r2SCAN on HSE06 geometries run on wurtzite GaN in P63mc, Zn on Ga's site next to interstitial F, charge -1, spin 1/2, about Cs symmetry, nucleus: Ga with 4 N at 1.89 to 1.96 Å, 1.89 Å from the atom with the most spin (remark: the isotropic part lacks core polarization; in a test radical the isotropic part was over 25% off the all-electron value) finished: gallium-69 contact hyperfine constant = -104 MHz, dipolar hyperfine coupling T(⁶⁹Ga) (A∥ = A_iso + 2T) = 2.01 MHz
r2SCAN on HSE06 geometries run on monoclinic Ga2O3, nearest-neighbor Be_Ga–C_O pair, charge 0, spin 1/2, on the Ga site with 4 O at a mean 1.84 Å and the O site with 3 Ga at a mean 1.87 Å, about C1 symmetry, nucleus: Ga with 4 O at 1.81 to 2.01 Å, 2.83 Å from the atom with the most spin (remark: this charge is never the stable one; the isotropic part lacks core polarization; in a test radical the isotropic part was over 25% off the all-electron value) finished: gallium-69 contact hyperfine constant = 106 MHz, dipolar hyperfine coupling T(⁶⁹Ga) (A∥ = A_iso + 2T) = 6.48 MHz
DD-PBE0 on HSE06 geometries run on GaP, Sn_P, charge +1, spin 1, about C3v symmetry, nucleus: Ga with 4 P at 2.35 to 2.38 Å, 5.98 Å from the atom with the most spin, mean of 6 alike (remark: the ground state is unsure; the isotropic part lacks core polarization) finished: gallium-69 contact hyperfine constant = 4.20 MHz, dipolar hyperfine coupling T(⁶⁹Ga) (A∥ = A_iso + 2T) = 3.23 MHz